RbPtTeO₆ (P312, no. 149) was studied in DFT (r2SCAN), where its magnetization equals 0.077 T and its spin polarisation P(E_F) equals -99 %.

silver aluminum selenide (AgAlSe₂) (P4₂/m, no. 84) was studied in r²SCAN+rVV10, where its B/G equals 2.34, its longitudinal wave speed c_L equals 2.36 km/s, its v_t equals 1.23 km/s, its mean sound speed equals 1.38 km/s, its Debye temperature equals 135 K and its κ_L,min equals 0.29 W/m-K.

Rb₂LiGaAs₂ (Ibam, no. 72) was studied in r²SCAN+rVV10, where its average volume of rubidium atoms by Bader partitioning equals 29.3 Å^3, its average volume of lithium atoms by Bader partitioning equals 4.0 Å^3, its average volume of gallium atoms by Bader partitioning equals 16.2 Å^3 and its average volume of arsenic atoms by Bader partitioning equals 40.1 Å^3.

ErTmAg2Te4 (Cmm2) was studied in r²SCAN+rVV10 (remark: 4f levels left out), where its energy above hull (E_hull) equals 0.0 meV atom⁻¹, its ρ_calc equals 7.75 g cm⁻³ and its SOC-corrected formation energy equals -1.042 eV per atom.